{"formula": "hexagonal gallium(II) sulfide (GaS)", "sg": "P-6m2", "xc": "PBE+D3(BJ)", "lattice parameter along the a axis [Å]": 3.588, "c-axis lattice parameter [Å]": 15.35, "theoretical density [g/cm3]": 3.951, "nearest-neighbor distance averaged over all atoms [Å]": 2.340, "distance from gallium to the closest atom in its first coordination shell [Å]": 2.340, "longest Ga bond length in the first coordination shell [Å]": 2.447, "experiment": "GaS (hexagonal (lamellar), P63/mmc): density 3.86 g/cm³"}
{"formula": "In2AlP2As", "sg": "Cm", "case": "-1% uniaxial strain along [010]", "xc": "DFT-LDA", "volume per atom [Å^3/atom]": 24.0}
{"formula": "rhombohedral GeSi3C3Sn", "sg": "R3m", "case": "uniaxially strained by +1% along [1-100], zero transverse strain", "xc": "optB88-vdW", "density of states within about 0.2 eV of the Fermi energy [states/eV per atom]": 0.129}
{"formula": "ZrHfS2Se2", "case": "atomically thin sheet, isotropic in-plane strain of -2%", "xc": "GGA-PBE", "electron affinity χ [eV]": 5.32}
{"formula": "tetragonal Al2InF9", "sg": "P4/mmm", "case": "pressure: 1.5 GPa", "xc": "GGA-PBEsol", "change in cell volume [%]": -1.281}
{"formula": "tetragonal Ni3Co2Si10", "sg": "I4/mmm", "case": "pressure: 6 GPa", "xc": "GGA-PBEsol", "lattice parameter along the a axis [Å]": 3.734, "c-axis lattice parameter [Å]": 26.46, "theoretical density [g/cm3]": 5.174, "nearest-neighbor distance averaged over all atoms [Å]": 2.276, "distance from nickel to the closest atom in its first coordination shell [Å]": 2.281, "longest Ni bond length in the first coordination shell [Å]": 2.316}
{"formula": "rhombohedral PbSrF4", "sg": "R-3m", "case": "(0001) plane strained biaxially by +2%", "xc": "GGA-PBE", "average electron effective mass [m_0]": 0.62}
{"formula": "w-BN", "sg": "P63mc", "xc": "GW (G₀W₀@PBEsol)", "computed band-gap energy [eV]": 6.73, "experiment": "BN (hexagonal, P63/mmc): band gap 5.96 eV (quasi-direct)"}
{"formula": "cubic ordered Hf0.25Zr0.75O2", "sg": "Pm-3m", "xc": "GGA-PBEsol", "theoretical density [g/cm3]": 7.440, "nearest-neighbor distance averaged over all atoms [Å]": 2.187, "lattice parameter along the a axis [Å]": 5.059, "average distance from the Hf site to its 8 nearest neighbors [Å]": 2.186}
{"formula": "cubic PTO", "sg": "Pm-3m", "xc": "GGA-PBE", "theoretical density [g/cm3]": 8.050, "nearest-neighbor distance averaged over all atoms [Å]": 2.149, "lattice parameter along the a axis [Å]": 3.969, "average distance from the Ti site to its 6 nearest neighbors [Å]": 1.984, "experiment": "a = 3.97 Å (cubic); PbTiO3 (P4mm): density 7.9 g/cm³ (single crystal)"}
{"formula": "Ga8Sb7As", "sg": "F-43m", "xc": "GGA-PBE", "volume per atom [Å^3/atom]": 29.2}
{"formula": "Ti3NiSi4", "sg": "Pm", "case": "+0.75% biaxial strain in the (001) plane", "xc": "GGA-PBEsol", "lattice parameter along the a axis [Å]": 4.976, "cell parameter along the b axis [Å]": 3.900, "c-axis lattice parameter [Å]": 5.839, "theoretical density [g/cm3]": 4.746, "nearest-neighbor distance averaged over all atoms [Å]": 2.436, "distance from nickel to the closest atom in its first coordination shell [Å]": 2.281}
{"formula": "cubic Ti2CaBaO6", "sg": "Fm-3m", "xc": "GGA-PBEsol", "volume per atom [Å^3/atom]": 12.0}
{"formula": "Ni9Al2Ge", "sg": "P4/mmm", "xc": "GGA-PBEsol", "lattice parameter along the a axis [Å]": 3.520, "c-axis lattice parameter [Å]": 10.57, "theoretical density [g/cm3]": 8.301, "nearest-neighbor distance averaged over all atoms [Å]": 2.486, "distance from nickel to the closest atom in its first coordination shell [Å]": 2.484, "longest Ni bond length in the first coordination shell [Å]": 2.500}
{"formula": "ordered Hf0.5Zr0.5O2", "case": "atomically thin sheet", "xc": "GGA-PBE", "electron affinity χ [eV]": 3.27}
{"formula": "orthorhombic AlLu2LaO6", "sg": "Pmn21", "xc": "HSE06 hybrid DFT", "computed Eg^dir [eV]": 5.206}